Computed values

crystal  space group  system  theory  average outward relaxation of the first-neighbor shell around the defect [Å]  maximum host-atom displacement [Å]
HfZr2N3  I4/mmm  neutral N vacancy (next to 1 Hf and 5 Zr), 30-atom cell  PBEsol  0.054  0.082